First-principles data

| formula | system | method | remark | result |
|---|---|---|---|---|
| dissociation of [WO2Cl(OH)2(H2O)]⁻ into [WO2Cl(OH)3]²⁻ and H⁺ in water | - | r2SCAN-D4/SMD//B3LYP-D4 with no outer waters and a literature proton hydration energy | the same calculation in ωB97M-V/SMD missed its lab check; the method's mean absolute error on like measurements is 4.0 log units | acid dissociation constant (pKa) at 25 °C 10.9 |
| the aqueous equilibrium [Ru(NH3)5(H2O)]³⁺ ⇌ [Ru(NH3)5(OH)]²⁺ + H⁺ | - | ωB97M-V/SMD//B3LYP-D4 with no outer waters and a literature proton hydration energy | this method missed its lab check; the method's mean absolute error on like measurements is 4.1 log units | acid dissociation constant (pKa) at 25 °C -1.5; standard free energy of reaction (ΔG°_r, 25 °C) -8.8 kJ mol⁻¹ |
| the aqueous equilibrium [Co(NH3)3(H2O)3]²⁺ ⇌ [Co(NH3)3(OH)]⁺ + 2 H2O + H⁺ | - | ωB97M-V/SMD//B3LYP-D4 with no outer waters and a literature proton hydration energy | this method missed its lab check; the method's mean absolute error on like measurements is 4.1 log units | acid dissociation constant (pKa) at 25 °C 6.4; standard free energy of reaction (ΔG°_r, 25 °C) 36.5 kJ mol⁻¹ |
| the aqueous equilibrium [In(H2O)6]³⁺ ⇌ [In(OH)(H2O)5]²⁺ + H⁺ | - | DLPNO-CCSD(T)/CBS//B3LYP-D4 plus ωB97M-V/SMD solvation with no outer waters and a literature proton hydration energy | the same calculation in ωB97M-V/SMD missed its lab check; the method's mean absolute error on like measurements is 4.4 log units | acid dissociation constant (pKa) at 25 °C -1.1 |
| reaction [VO2Cl(H2O)3] ⇌ [VO2Cl(OH)]⁻ + 2 H2O + H⁺ in aqueous solution | - | ωB97M-V/SMD//B3LYP-D4 with no outer waters and a literature proton hydration energy | this method missed its lab check; the method's mean absolute error on like measurements is 4.1 log units | acid dissociation constant (pKa) at 25 °C -7.3; standard free energy of reaction (ΔG°_r, 25 °C) -41.6 kJ mol⁻¹ |
| reaction [MoF(H2O)5]²⁺ ⇌ [MoF(OH)(H2O)4]⁺ + H⁺ in aqueous solution | - | ωB97M-V/SMD//B3LYP-D4 with 12 explicit outer waters | this method missed its lab check; the method's mean absolute error on like measurements is 1.6 log units | acid dissociation constant (pKa) at 25 °C 5.9; standard free energy of reaction (ΔG°_r, 25 °C) 33.8 kJ mol⁻¹ |
| the aqueous equilibrium C7H6O3 ⇌ C7H5O3⁻ + H⁺ | ligand, in any protonation state: salicylate | PBE0-D3(BJ)/SMD//B3LYP-D4 with no outer waters and a literature proton hydration energy | the same calculation in ωB97M-V/SMD missed its lab check; the method's mean absolute error on like measurements is 3.8 log units | acid dissociation constant (pKa) at 25 °C 5.2 |
| the aqueous equilibrium [Al(HO2)(H2O)5]²⁺ ⇌ [Al(HO2)(OH)(H2O)4]⁺ + H⁺ | ligand, in any protonation state: peroxide | ωB97M-V/C-PCM//B3LYP-D4 with no outer waters and a literature proton hydration energy | the same calculation in ωB97M-V/SMD missed its lab check | acid dissociation constant (pKa) at 25 °C -4.4 |
| reaction [Ta(OH)4(H2O)2]⁺(aq) ⇌ [TaO(OH)3(H2O)2](aq) + H⁺(aq) | - | r2SCAN-D4/SMD//B3LYP-D4 with 12 explicit outer waters | the same calculation in ωB97M-V/SMD missed its lab check; the method's mean absolute error on like measurements is 2.6 log units | acid dissociation constant (pKa) at 25 °C 2.8 |
| deprotonation of [BF2(OH)(H2O)] to [BF2(OH)2]⁻ and H⁺ in aqueous solution | - | ωB97M-V/SMD//B3LYP-D4 with 12 explicit outer waters plus a DLPNO-CCSD(T) correction found without them | the same calculation in ωB97M-V/SMD missed its lab check; the method's mean absolute error on like measurements is 1.9 log units | acid dissociation constant (pKa) at 25 °C 3.0 |
| deprotonation of [HfF3(OH)(H2O)2] to [HfF3(OH)2(H2O)]⁻ and H⁺ in aqueous solution | - | LC-ωPBE-D3(BJ)/SMD//B3LYP-D4 with no outer waters and a literature proton hydration energy | the same calculation in ωB97M-V/SMD missed its lab check; the method's mean absolute error on like measurements is 4.1 log units | acid dissociation constant (pKa) at 25 °C 6.5 |
| formation of [Mn(NH3)2(OH)(H2O)2]⁺(aq) from [Mn(NH3)2(H2O)4]²⁺(aq) with release of H⁺ and H2O into solution | - | r2SCAN-D4/SMD//B3LYP-D4 with no outer waters and a literature proton hydration energy | the same calculation in ωB97M-V/SMD missed its lab check; the method's mean absolute error on like measurements is 4.0 log units | acid dissociation constant (pKa) at 25 °C 11.8 |
| the aqueous equilibrium [Ni(NH2OH)(H2O)5]²⁺ ⇌ [Ni(NH2O)(H2O)5]⁺ + H⁺ | ligand, in any protonation state: hydroxylamine | ωB97M-V/SMD//B3LYP-D4 with 12 explicit outer waters | this method missed its lab check; the method's mean absolute error on like measurements is 1.6 log units | acid dissociation constant (pKa) at 25 °C 7.8; standard free energy of reaction (ΔG°_r, 25 °C) 44.8 kJ mol⁻¹ |
| acid-base equilibrium [GeF3(OH)2]⁻ + H2O ⇌ H⁺ + [GeF3(OH)3]²⁻ in water | - | ωB97M-V/SMD//B3LYP-D4 with 12 explicit outer waters | this method missed its lab check; the method's mean absolute error on like measurements is 1.6 log units | acid dissociation constant (pKa) at 25 °C 5.6; standard free energy of reaction (ΔG°_r, 25 °C) 32.0 kJ mol⁻¹ |
| the aqueous equilibrium [Si(C2HO4)(OH)3(H2O)] ⇌ [Si(C2O4)(OH)3]⁻ + H2O + H⁺ | ligand, in any protonation state: oxalate | ωB97M-V/C-PCM//B3LYP-D4 with no outer waters and a literature proton hydration energy | the same calculation in ωB97M-V/SMD missed its lab check | acid dissociation constant (pKa) at 25 °C -7.9 |
| dissociation of [Ge(C2O4)(OH)3(H2O)]⁻ into [Ge(C2O4)(OH)4]²⁻ and H⁺ in water | ligand, in any protonation state: oxalate | PBE0-D3(BJ)/SMD//B3LYP-D4 with no outer waters and a literature proton hydration energy | the same calculation in ωB97M-V/SMD missed its lab check; the method's mean absolute error on like measurements is 4.1 log units | acid dissociation constant (pKa) at 25 °C 8.3 |
| the aqueous equilibrium [Zr(H3SiO4)(OH)3(H2O)2] ⇌ [Zr(H3SiO4)(OH)4(H2O)]⁻ + H⁺ | ligand, in any protonation state: silicate | PBE0-D3(BJ)/SMD//B3LYP-D4 with no outer waters and a literature proton hydration energy | the same calculation in ωB97M-V/SMD missed its lab check; the method's mean absolute error on like measurements is 4.1 log units | acid dissociation constant (pKa) at 25 °C 10.3 |
| dissociation of [CrO3(OH)]⁻ into [CrO4]²⁻ and H⁺ in water | - | ωB97M-V/SMD//B3LYP-D4 with no outer waters and a literature proton hydration energy | this method missed its lab check; the method's mean absolute error on like measurements is 4.1 log units | acid dissociation constant (pKa) at 25 °C 10.0; standard free energy of reaction (ΔG°_r, 25 °C) 56.9 kJ mol⁻¹ |
| the aqueous equilibrium [Pt(OH)3(H2O)]⁻ ⇌ [Pt(OH)4]²⁻ + H⁺ | - | ωB97M-V/SMD//B3LYP-D4 with 12 explicit outer waters plus a DLPNO-CCSD(T) correction found without them | the same calculation in ωB97M-V/SMD missed its lab check; the method's mean absolute error on like measurements is 1.9 log units | acid dissociation constant (pKa) at 25 °C 10.4 |
| the aqueous equilibrium [TeO(OH)5]⁻ ⇌ [TeO2(OH)4]²⁻ + H⁺ | - | ωB97M-V/SMD//B3LYP-D4 with no outer waters and a literature proton hydration energy | this method missed its lab check; the method's mean absolute error on like measurements is 4.1 log units | acid dissociation constant (pKa) at 25 °C 14.3; standard free energy of reaction (ΔG°_r, 25 °C) 81.7 kJ mol⁻¹ |
| deprotonation of [In(C2H6O7P2)(OH)(H2O)3] to [In(C2H5O7P2)(OH)(H2O)3]⁻ and H⁺ in aqueous solution | ligand, in any protonation state: 1-hydroxyethane-1,1-diphosphonate | r2SCAN-D4/SMD//B3LYP-D4 with no outer waters and a literature proton hydration energy | the same calculation in ωB97M-V/SMD missed its lab check; the method's mean absolute error on like measurements is 4.0 log units | acid dissociation constant (pKa) at 25 °C 2.0 |
| dissociation of [TaOCl(OH)3(H2O)]⁻ into [TaOCl(OH)4]²⁻ and H⁺ in water | - | r2SCAN-D4/SMD//B3LYP-D4 with 12 explicit outer waters | the same calculation in ωB97M-V/SMD missed its lab check; the method's mean absolute error on like measurements is 2.6 log units | acid dissociation constant (pKa) at 25 °C 4.8 |
| reaction [MnCl(H2O)5]⁺(aq) ⇌ [MnCl(OH)(H2O)4](aq) + H⁺(aq) | - | ωB97M-V/C-PCM//B3LYP-D4 with no outer waters and a literature proton hydration energy | the same calculation in ωB97M-V/SMD missed its lab check; a structure keeps a stray imaginary mode | acid dissociation constant (pKa) at 25 °C 11.5 |
| deprotonation of [Sn(OH)4(H2O)2] to [Sn(OH)5(H2O)]⁻ and H⁺ in aqueous solution | - | ωB97M-V/SMD//B3LYP-D4 with 12 explicit outer waters plus a DLPNO-CCSD(T) correction found without them | the same calculation in ωB97M-V/SMD missed its lab check; the method's mean absolute error on like measurements is 1.9 log units | acid dissociation constant (pKa) at 25 °C 6.4 |
| reaction [Pt(H2O)4]²⁺ ⇌ [Pt(OH)(H2O)3]⁺ + H⁺ in aqueous solution | - | ωB97M-V/SMD//B3LYP-D4 with 12 explicit outer waters | this method missed its lab check; the method's mean absolute error on like measurements is 1.6 log units | acid dissociation constant (pKa) at 25 °C 2.1; standard free energy of reaction (ΔG°_r, 25 °C) 11.9 kJ mol⁻¹ |
| the aqueous equilibrium [SiF(OH)3] + H2O ⇌ [SiF(OH)4]⁻ + H⁺ | - | PBE0-D3(BJ)/SMD//B3LYP-D4 with 12 explicit outer waters | the same calculation in ωB97M-V/SMD missed its lab check; the method's mean absolute error on like measurements is 2.2 log units | acid dissociation constant (pKa) at 25 °C 9.6 |
| aqueous acid–base equilibrium [WO(C4H4O6)(OH)2(H2O)] ⇌ [WO2(C4H4O6)(OH)]⁻ + H⁺ + H2O | ligand, in any protonation state: L-tartrate | r2SCAN-D4/SMD//B3LYP-D4 with no outer waters and a literature proton hydration energy | the same calculation in ωB97M-V/SMD missed its lab check; the method's mean absolute error on like measurements is 4.0 log units | acid dissociation constant (pKa) at 25 °C -0.9 |
| H⁺ release from HCN forming CN⁻ in aqueous medium | ligand, in any protonation state: cyanide | ωB97M-V/SMD//B3LYP-D4 with no outer waters and a literature proton hydration energy | this method missed its lab check; the method's mean absolute error on like measurements is 3.0 log units | acid dissociation constant (pKa) at 25 °C 9.7; standard free energy of reaction (ΔG°_r, 25 °C) 55.1 kJ mol⁻¹ |
| reaction [Co(NH3)(H2O)5]³⁺ ⇌ [Co(NH3)(OH)(H2O)4]²⁺ + H⁺ in aqueous solution | - | PBE0-D3(BJ)/SMD//B3LYP-D4 with no outer waters and a literature proton hydration energy | the same calculation in ωB97M-V/SMD missed its lab check; the method's mean absolute error on like measurements is 4.1 log units | acid dissociation constant (pKa) at 25 °C -3.9 |
| the aqueous equilibrium [SeO(OH)2] ⇌ [SeO2(OH)]⁻ + H⁺ | - | PBE0-D3(BJ)/SMD//B3LYP-D4 with 12 explicit outer waters | the same calculation in ωB97M-V/SMD missed its lab check; the method's mean absolute error on like measurements is 2.2 log units | acid dissociation constant (pKa) at 25 °C 2.4 |
| aqueous acid–base equilibrium [AlF3(H2O)3] ⇌ [AlF3(OH)(H2O)]⁻ + H⁺ + H2O | - | ωB97M-V/SMD//B3LYP-D4 with 12 explicit outer waters | this method missed its lab check; the method's mean absolute error on like measurements is 1.6 log units | acid dissociation constant (pKa) at 25 °C 8.7; standard free energy of reaction (ΔG°_r, 25 °C) 49.7 kJ mol⁻¹ |
| reaction [Cu(C2H8N2)(H2O)3]²⁺ ⇌ [Cu(C2H8N2)(OH)(H2O)2]⁺ + H⁺ in aqueous solution | ligand, in any protonation state: ethylenediamine | LC-ωPBE-D3(BJ)/SMD//B3LYP-D4 with no outer waters and a literature proton hydration energy | the same calculation in ωB97M-V/SMD missed its lab check; the method's mean absolute error on like measurements is 4.1 log units | acid dissociation constant (pKa) at 25 °C 8.5 |